Within PBEsol, weberite-type Gd3NbO7 [No. 20] (pressurized to 5 GPa) is found to have a cell length a of 7.378 Å, a cell length b of 10.46 Å, a lattice parameter c of 7.449 Å, a mass density of 7.820 g/cm3, an average nearest-neighbor distance ⟨dNN⟩ of 2.086 Å and a smallest first-neighbour distance of gadolinium of 2.210 Å. Within r2SCAN, rhombohedral MgZn4Se2Te3 [No. 160] is found to have a cell length a of 4.236 Å, a lattice parameter c of 52.30 Å, a mass density of 5.068 g/cm3, an average nearest-neighbor distance ⟨dNN⟩ of 2.558 Å, a smallest first-neighbour distance of selenium of 2.453 Å and a d_max from Se to its first coordination shell of 2.547 Å.